Within r2SCAN, tetragonal FePd2Cu (P4/mmm) is found to have a ΔH_f of -0.14 eV atom⁻¹. Within SevenNet-0+D3(BJ) (machine-learned potential), WSSe (P-6m2) is found to have an average volume per atom of 18.8 Å³/atom. Within PET-OMAD-S (machine-learned potential), monoclinic ordered CdS0.75Te0.25 (Cm) (under uniaxial strain of -1% in the [100] direction) (remark: without LO-TO splitting) is found to have a maximum zone-center phonon frequency (no LO-TO splitting) of 279 1/cm. Within PBEsol, SrMgPCl (P3m1) is found to have a calculated direct gap E_g,dir of 2.283 eV.